Simulation summary

fourfold vacancy beside two Y in HfO2 at Δμ(O) = −4.15 eV was studied in VASP (PBEsol, Makov-Payne), where its trap depth of the first electron equals 1.40 eV and its structural relaxation energy associated with the first electron equals 0.972 eV.